[r²SCAN] MnAu2 (I4/mmm), (101) surface, ending in Au over Au: work function φ = 4.67 eV
[DD-RSH-CAM] monoclinic zinc tungsten oxide, H in an interstitial position (remark: further charges may be stable): donor level (+/0) above Ev = 4.52 eV, donor level (+/0) below Ec = 0.96 eV
[r2SCAN with HSE06 band edges] schafarzikite-type MgSb2O4, Sb self-interstitial, under the most favorable growth conditions for the defect (remark: further charges may be stable): formation energy (EF = Eg/2) = 3.72 eV
[r²SCAN] Bi2O2(SO4) (C2/c, monoclinic), (110) slab, terminated by O (out of 5 O) over O (out of OS), S (out of OS), 4 O (out of 5 O) and Bi: change in distance of the outermost O atoms from the slab midplane on relaxation = 0.21 angstrom
[r2SCAN+rVV10 with HSE06 band edges] cadmium(II) selenide (P6_3mc, hexagonal), H in an interstitial position, under the most favorable growth conditions for the defect (remark: further charges may be stable): formation energy E_f of the defect with charge +1 for a Fermi level at the top of the valence band = 0.63 eV, formation energy E_f of the defect with charge -1 for a Fermi level at the top of the valence band = 3.70 eV
[r²SCAN] CaPtSn (Pnma), (001) surface, ending in Ca over Pt: tensile surface stress τ averaged over in-plane directions = 1.0 N/m
[r2SCAN+rVV10] Cs4PbO3 (100) (P2_1, monoclinic), terminated by Cs over Cs and O: change in distance of the outermost Cs atoms from the slab midplane on relaxation = -0.14 angstrom
[r²SCAN] YRhPtSi2 (P4/nmm), (100) surface, ending in YRhPtSi2 over YRhPtSi2: tensile surface stress τ averaged over in-plane directions = 2.7 N/m
[r²SCAN] Y8Si11 (Imm2, orthorhombic), gold dissolved at low concentration (remark: it replaces Si; with a chemical potential of -0.2 eV for the replaced atom): solution energy E_sol (elemental solute reference) = -0.96 eV
[r²SCAN] Mg2Rh5ZnB2 (P4/mbm, tetragonal), neutral Mg vacancy, at the Mg-rich extreme: unrelaxed E_form = 3.29 eV, ΔM_net = 0.0 μ_B
[r2SCAN+rVV10 with HSE06 band edges] ordered CdSe0.75S0.25 (Pmn2_1, orthorhombic), antisite Se on the Cd sublattice, crystallographic site 2a located at 0, 0.83, 0.48 (remark: further charges may be stable): ZPL position for electron capture by a center of charge +1 = 1.19 eV, reorganization energy for electron capture by the q = +1 defect = 0.49 eV, average phonon energy for electron capture in charge state +1 = 20 meV, HR factor S, lower limit (e⁻ capture, charge state +1) = 25.1, configuration-coordinate crossing-point barrier for electron capture by the +1 charge state = 0.25 eV, luminescence band maximum for radiative capture of an electron by the defect with charge +1 = 0.70 eV
[r2SCAN with HSE06 band edges] CaMgGe2O6 (C2/c, monoclinic), Mg vacancy (remark: further charges may be stable): ZPL position for electron capture by a center of charge -1 = 2.99 eV, reorganization energy for electron capture by the q = -1 defect = 1.15 eV, average phonon energy for electron capture in charge state -1 = 64 meV, HR factor S, lower limit (e⁻ capture, charge state -1) = 17.9, configuration-coordinate crossing-point barrier for electron capture by the -1 charge state = 0.73 eV, luminescence band maximum for radiative capture of an electron by the defect with charge -1 = 1.84 eV